DFT results

Within PBEsol, a Na-on-Sn substitution (NaSn) in tetragonal Sn6SiO8 in I-4m2, no. 119 (1-in-12 replacement) (remark: doubtful: the moment doesn't fit the electron count, so bands are partly filled on this k-mesh) is found to have a cell spin magnetic moment of 0.518 Bohr magnetons and a maximum spin magnetic moment on a single atom of 0.043 Bohr magnetons.
BaMgIn3 in I-4m2 was studied in MS0, where its DOS near EF (about ±0.4 eV) equals 0.319 states/eV per atom.
Within r2SCAN, the (1 1 0) surface of tetragonal Co4Zn in I4/m, no. 87 (7.8 Å thick layer) is found to have a DOS near EF (about ±0.2 eV) of 0.735 states/eV per atom, a spin polarization near the Fermi level of -61.17 % and a maximum spin magnetic moment on a single atom of 2.079 Bohr magnetons.
A neutral O self-interstitial (O_i) in monoclinic Sn3GeO8 in Cm, no. 8 (relative to the pure elements, supercell of 36 atoms) was studied in r2SCAN, where its defect formation energy equals 1.55 eV.
Neutral Zn on the Hg site (ZnHg) in orthorhombic HgZn3STe3 in Amm2, no. 38 (relative to the pure elements, supercell of 32 atoms) was studied in MS2 (remark: doubtful: it includes the strain energy of another functional's geometry), where its defect formation energy equals -0.55 eV.
A Sr-on-Ba substitution (SrBa) in cubic BaAu4Bi in F-43m, no. 216 (12.5% Sr doping) was studied in HISS, where its DOS near EF (about ±0.4 eV) equals 0.229 states/eV per atom.
ZnGeSe in P3m1 was studied in PBEsol, where its unit-cell edge length a equals 3.668 Å, its unit-cell parameter c equals 4.888 Å, its crystal density equals 6.326 g cm⁻³, its mean nearest-neighbour distance equals 2.625 Å and its avg. distance from Se to its 6 NNs equals 2.678 Å.
Within HSE06, Cu2CdGeSe4 in Pmn21 is found to have a theoretical smallest valence-to-conduction band gap at the same k-point of 0.995 eV. When Cu2CdGeSe4 (Pmn21) is measured, the band gap is 1.2 eV (orthorhombic).
Within r²SCAN+rVV10, neutral Rh on the Al site (RhAl) in tetragonal Mg2Rh2Al in P4/mbm, no. 127 (relative to the pure elements, supercell of 40 atoms) (remark: doubtful: it includes the strain energy of another functional's geometry) is found to have a defect formation energy of 2.43 eV.
The (10-10) surface of hexagonal Cu3Sn in P63/mmc, no. 194 (9.5 Å thick layer) was studied in HSE06 (remark: doubtful), where its DOS near EF (about ±0.2 eV) equals 0.303 states/eV per atom.
The neutral Ag vacancy (VAg) in orthorhombic AgCuSbS4 in Imma, no. 74 (relative to the pure elements, supercell of 28 atoms) was studied in PBEsol, where its defect formation energy equals 0.81 eV.
Within LDA, the (110) surface of HfTiCu in P4/nmm (10.8 Å film) (remark: doubtful: it includes the strain energy of another functional's geometry) is found to have a specific surface energy of 2.19 J/m2.
Mg3CdZn2Se6 in Cm was studied in PBEsol, where its theoretical max. energy gap near EF equals 1.440 eV and its theoretical ε(lowest unoccupied) − ε(highest occupied) equals 1.440 eV.
Within PBEsol, a Ru-on-Ge substitution (RuGe) in perovskite zinc metagermanate in Pnma, no. 62 (1-in-8 replacement) (remark: doubtful) is found to have a theoretical max. energy gap near EF of 0.665 eV.
rhombohedral In4BiSb3O8 in R-3m, no. 166 was studied in SevenNet-0 (machine-learned potential) (remark: doubtful: the cell and its end members may not have kept one structure), where its mixing energy relative to InBiO2 and InSbO2 in the R-3m structure equals 0.339 meV atom⁻¹.
Within PBEsol, a (100) slab of BaAgCuSb2 (thickness: approx. 7 Å, indexing: ordered cell, substitution: Co for outermost Cu) is found to have a DOS near EF (about ±0.2 eV) of 0.693 states/eV per atom, a spin polarization near the Fermi level of 1.75 % and a maximum spin magnetic moment on a single atom of 0.387 Bohr magnetons.
The (1 0 1) surface of tetragonal Fe4Rh5Cu in P4/mmm, no. 123 (11.7 Å thick layer) was studied in PBEsol, where its magnetic moment equals 1.77 μ_B/atom.
Within LDA, Ca2Ni in Pnma is found to have a theoretical band-gap energy of 0.00 eV.
Within r2SCAN, an Al-on-Sn substitution (AlSn) (next to 6 In and 6 Sn) in orthorhombic In7Sn5 in Pmm2, no. 25 (6.67% Al doping) is found to have a unit-cell edge length a of 3.542 Å, a lattice constant b of 10.47 Å, a unit-cell parameter c of 8.605 Å, a mean dopant-site bond length (CN = 12) of 3.277 Å and a relative variation of the volume per atom of -0.776 %.
Within HISS, UTi2O6 in C2/m is found to have a magnetic moment of 0.22 μ_B/atom.
Within PBEsol, monoclinic Sr2Na4Se3S in Cm, no. 8 is found to have a mh* (harmonic average over directions) of 0.692 m_e and a mixing energy relative to SrNa2S2 and SrNa2Se2 in the P-3m1 structure of 3.888 meV atom⁻¹.
Within r2SCAN, the (0 1 0) surface of orthorhombic Sn3Ge5C2 in Imm2, no. 44 (7.7 Å thick layer) is found to have a DOS near EF (about ±0.2 eV) of 0.327 states/eV per atom.
Within PBEsol, the (11-20) surface of CuGePSe in R3m (17.3 Å film) is found to have a specific surface energy of 0.56 J/m2.
Within PBEsol, a (001) slab of Hf2O (t ≈ 8 Å, outermost Hf atoms replaced with Zr) is found to have a DOS near EF (about ±0.2 eV) of 0.722 states/eV per atom.